DFT results

InGa4As4Sb in Imm2 by PBEsol => modulus of rigidity (Hill average) 35.43 GPa, modulus of elasticity (Hill average) 89.18 GPa, VRH Poisson's ratio 0.259, calculated Vickers hardness (empirical relation) 5.350 GPa, aggregate compressional wave velocity VP 4.471 km s⁻¹, polycrystalline shear wave velocity 2.552 km s⁻¹
Na3TaS2Se2 in Fmm2 by PET-OMAD-S (machine-learned potential) => modulus of rigidity (Hill average) 8.65 GPa, modulus of elasticity (Hill average) 23.20 GPa, VRH Poisson's ratio 0.341, aggregate compressional wave velocity VP 2.961 km s⁻¹, polycrystalline shear wave velocity 1.454 km s⁻¹, θD from the mean sound velocity 168.7 K
rhombohedral ordered Cs1.5Li1.5Sb in R-3m by LDA => modulus of rigidity (Hill average) 5.28 GPa, modulus of elasticity (Hill average) 14.19 GPa, single-crystal elastic constant C11 25.16 GPa, single-crystal elastic constant C12 10.69 GPa, single-crystal elastic constant C13 10.82 GPa
rhombohedral Al2Ni3As in R-3m by MACE-MPA-0 (machine-learned potential) => modulus of rigidity (Hill average) 46.63 GPa, modulus of elasticity (Hill average) 125.3 GPa, single-crystal elastic constant C11 195.4 GPa, single-crystal elastic constant C12 81.33 GPa, single-crystal elastic constant C13 89.51 GPa, single-crystal elastic constant C33 319.8 GPa
trigonal RbScSbH in P3m1 by SevenNet-0+D3(BJ) (machine-learned potential) => modulus of rigidity (Hill average) 7.26 GPa, modulus of elasticity (Hill average) 19.62 GPa, single-crystal elastic constant C11 43.91 GPa, single-crystal elastic constant C12 29.00 GPa, single-crystal elastic constant C13 15.32 GPa, single-crystal elastic constant C33 19.52 GPa
AuCuIn2Te4 in I-42m by PBEsol => modulus of rigidity (Hill average) 17.88 GPa, modulus of elasticity (Hill average) 48.00 GPa, single-crystal elastic constant C11 65.00 GPa, single-crystal elastic constant C12 43.66 GPa, single-crystal elastic constant C13 43.32 GPa, single-crystal elastic constant C33 65.23 GPa
Ca2Mg2Au4AlGa in C222 by PET-OMat-S (machine-learned potential) => modulus of rigidity (Hill average) 14.47 GPa, modulus of elasticity (Hill average) 40.33 GPa, maximum zone-centre vibrational frequency of the computational cell 297.1 cm^-1, ΔH_mix relative to CaMgAu2Al (I-4m2) and CaMgAu2Ga (I-4m2) -0.117 meV atom⁻¹, VRH Poisson's ratio 0.394, aggregate compressional wave velocity VP 3.274 km s⁻¹
monoclinic NaTlTeSe4 in Cm by PBEsol => modulus of rigidity (Hill average) 9.35 GPa, modulus of elasticity (Hill average) 25.10 GPa, VRH Poisson's ratio 0.343, aggregate compressional wave velocity VP 2.580 km s⁻¹, polycrystalline shear wave velocity 1.262 km s⁻¹
orthorhombic GaTaO4 in Cmmm by PET-OMAD-S (machine-learned potential) => modulus of rigidity (Hill average) 98.68 GPa, modulus of elasticity (Hill average) 253.9 GPa, VRH Poisson's ratio 0.287, aggregate compressional wave velocity VP 6.427 km s⁻¹, polycrystalline shear wave velocity 3.515 km s⁻¹, θD from the mean sound velocity 526.2 K
trigonal Mg2PbS3 in P-3m1 by PET-MAD-S 1.6 (machine-learned potential) => modulus of rigidity (Hill average) 43.07 GPa, modulus of elasticity (Hill average) 107.1 GPa, single-crystal elastic constant C11 118.2 GPa, single-crystal elastic constant C12 40.92 GPa, single-crystal elastic constant C13 42.78 GPa, single-crystal elastic constant C33 137.8 GPa
rhombohedral TaNiSi4 in R-3m by PET-OMat-S (machine-learned potential) => modulus of rigidity (Hill average) 63.23 GPa, modulus of elasticity (Hill average) 164.6 GPa, single-crystal elastic constant C11 197.0 GPa, single-crystal elastic constant C12 105.7 GPa, single-crystal elastic constant C13 91.72 GPa, single-crystal elastic constant C33 281.0 GPa
monoclinic Na4Ni5Pd in Cm by PET-OMat-S (machine-learned potential) => modulus of rigidity (Hill average) 23.15 GPa, modulus of elasticity (Hill average) 60.39 GPa, maximum zone-centre vibrational frequency of the computational cell 299.5 cm^-1, ΔH_mix relative to Na2Pd3 (Immm) and Na2Ni3 (Immm) -2.273 meV atom⁻¹, VRH Poisson's ratio 0.304, aggregate compressional wave velocity VP 4.244 km s⁻¹